Computed values

Sr₃TiRu₂O₉ [Cmmm], uniaxial strain ε = +0.75% along [100] | SevenNet-0 (machine-learned potential) | E(ε) − E(0) 0.364 meV/atom | uniaxial normal stress (compression negative) 1.261 GPa
CdAlGaS₄ [I4̄], (110) plane strained biaxially by -3%, remaining dimensions unchanged | rev-vdW-DF2 | direction-averaged hole mass mh (harmonic mean) 0.456 m_e | E(ε) − E(0) 12.96 meV/atom | mean in-plane stress σ∥ (positive = tensile) -3.453 GPa
SmMn₂Si₂ [I4/mmm] | DFT-PBEsol | net magnetization 1.8 μ_B/atom
Pt2GeSi [P4/mmm], at 8 GPa | DFT-PBE | average DOS within approximately ±0.2 eV of the Fermi level 0.482 states/eV per atom | Fermi-surface average of vF 6.593 10⁵ m/s